Calculated properties

1. rhombohedral PbSnSTe (space group R3m): HSE06 calculated band gap 0.34 eV